Computed values

Within r2SCAN+rVV10, the short-circuited W(110)/Pca2_1-Hf0.5Zr0.5O2(001)/W(110) heterostructure (8 cation planes thick, ordered alloy, bcc W strained to fit the film, abrupt single-domain model, polarization counted from cubic fluorite, with 1/2 O removed and 1/2 N added for each outermost cation at its top interface, polarized toward the top interface, at the interface that the polarization points away from) (remark: not checked against measurements) is found to have an areal density of Hf(film)–W(electrode) contacts of 15.1 per nm², a d_min(Hf_film–W_electrode) of 2.93 Å and an average Hf–W contact length (Hf in the film, W in the electrode) of 3.51 Å.